* trigonal Ta2CO (P3m1, no. 156), fixed Ta2CN cell: HSE06 hybrid DFT D(E) averaged from about 0.2 eV below to about 0.2 eV above EF 0.109 states/eV per atom
* trigonal TiHf3Mo2C3 (P3m1, no. 156): revTPSS D(E) averaged from about 0.2 eV below to about 0.2 eV above EF 0.948 states/eV per atom
* tetragonal IrCuIn4 (P4/mmm, no. 123): HSE06 hybrid DFT D(E) averaged from about 0.2 eV below to about 0.2 eV above EF 0.411 states/eV per atom
* tetragonal MoNb2CN2 (I4/mmm, no. 139): rev-vdW-DF2 D(E) averaged from about 0.2 eV below to about 0.2 eV above EF 0.543 states/eV per atom
* Cu2ZrP2 (P-3m1): DFT (PBEsol) D(E) averaged from about 0.2 eV below to about 0.2 eV above EF 0.146 states/eV per atom
* hexagonal Sr2Zn2GeSn (P-6m2, no. 187), fixed Ba2Zn2GeSn cell: v2-sregTM (remark: doubtful) D(E) averaged from about 0.2 eV below to about 0.2 eV above EF 0.301 states/eV per atom
* monoclinic V2Au (C2/m, no. 12), uniaxial strain ε = -0.8% along [001]: HSE06 hybrid DFT D(E) averaged from about 0.2 eV below to about 0.2 eV above EF 0.628 states/eV per atom, ΔE vs. the undeformed cell 0.289 meV per atom, uniaxial stress (tension positive) -0.970 GPa
* rhombohedral In2Ga3P3Bi2 (R3m, no. 160), fixed In2Ga3As3Bi2 cell: r2SCAN meta-GGA D(E) averaged from about 0.2 eV below to about 0.2 eV above EF 0.128 states/eV per atom
* tetragonal Rh3CuTi4 (P4/mmm, no. 123): rev-vdW-DF2 D(E) averaged from about 0.2 eV below to about 0.2 eV above EF 1.099 states/eV per atom
* orthorhombic CaYIr2Ga (Imm2, no. 44), strained +3% in shear between [001] and [100]: HSE06 hybrid DFT D(E) averaged from about 0.2 eV below to about 0.2 eV above EF 0.425 states/eV per atom, ΔE vs. the undeformed cell 2.634 meV per atom, shearing stress 1.392 GPa
* monoclinic ordered TiSi0.5Ge0.5 (P2/m, no. 10): r2SCAN+SOC D(E) averaged from about 0.2 eV below to about 0.2 eV above EF 0.521 states/eV per atom
* TaSi2C3 (P3m1), on the lattice of TiSi2C3: DFT (PBEsol) D(E) averaged from about 0.2 eV below to about 0.2 eV above EF 0.388 states/eV per atom